{"compound": "LaAgGeS4", "space_group": "Ama2", "method": "r²SCAN", "net magnetic moment μ [μB per atom]": 0.00}
{"compound": "PaFe2Si2", "space_group": "I4/mmm", "method": "GGA-PBE", "net magnetic moment μ [μB per atom]": 0.00}
{"compound": "WS4", "space_group": "C2", "method": "r2SCAN+D4", "net magnetic moment μ [μB per atom]": 0.00}
{"compound": "MgAlSi", "space_group": "Pnma", "method": "GGA-PBE", "net magnetic moment μ [μB per atom]": 0.00}
{"compound": "RbAs", "space_group": "P2_12_12_1", "method": "r²SCAN", "net magnetic moment μ [μB per atom]": 0.00}
{"compound": "pyrochlore Y2Ge2O7", "method": "HSE", "net magnetic moment μ [μB per atom]": 0.00}
{"compound": "GaO", "space_group": "Pbca", "method": "r2SCAN+rVV10", "net magnetic moment μ [μB per atom]": 0.00}
{"compound": "YCd3", "space_group": "Pm-3m", "method": "r²SCAN", "net magnetic moment μ [μB per atom]": 0.00}
{"compound": "VBe12", "space_group": "I4/mmm", "method": "r²SCAN", "net magnetic moment μ [μB per atom]": 0.00}
{"compound": "BaH2", "space_group": "Pnma", "method": "r2SCAN+rVV10", "net magnetic moment μ [μB per atom]": 0.00}
{"compound": "Zn4TeCl6", "space_group": "F-43m", "method": "r²SCAN", "net magnetic moment μ [μB per atom]": 0.00}
{"compound": "KLiO", "space_group": "P6_3/mmc", "method": "HSE", "net magnetic moment μ [μB per atom]": 0.00}
{"compound": "Na2TiTeO6", "space_group": "Fm-3m", "method": "r2SCAN+rVV10", "net magnetic moment μ [μB per atom]": 0.00}
{"compound": "UO2(SO3)", "space_group": "P21/m", "method": "r2SCAN+rVV10", "net magnetic moment μ [μB per atom]": 0.00}
{"compound": "Pb(NO3)F", "space_group": "Imm2", "method": "r²SCAN", "net magnetic moment μ [μB per atom]": 0.00}
{"compound": "TeS", "space_group": "P3_221", "method": "r²SCAN", "net magnetic moment μ [μB per atom]": 0.00}
{"compound": "Rb8Hf4AsF21", "space_group": "P3m1", "method": "r²SCAN", "net magnetic moment μ [μB per atom]": 0.00}
{"compound": "ThPd2", "space_group": "I4/mmm", "method": "r²SCAN", "net magnetic moment μ [μB per atom]": 0.00}
{"compound": "SrCuPb", "space_group": "P63/mmc", "method": "GGA-PBEsol", "net magnetic moment μ [μB per atom]": 0.00}
{"compound": "Ti3H5Se8", "space_group": "P-1", "method": "r2SCAN+D4", "remark": "the magnetic order is undecided", "net magnetic moment μ [μB per atom]": 0.05}
{"compound": "Na2MgF4", "space_group": "I4/mmm", "method": "r²SCAN", "net magnetic moment μ [μB per atom]": 0.00}
{"compound": "BaZnP", "space_group": "P63/mmc", "method": "GGA-PBE", "net magnetic moment μ [μB per atom]": 0.00}
{"compound": "VAlB4", "space_group": "P6/mmm", "method": "r²SCAN", "net magnetic moment μ [μB per atom]": 0.00}
{"compound": "KBaScH6", "space_group": "P-6", "method": "r2SCAN+rVV10", "net magnetic moment μ [μB per atom]": 0.00}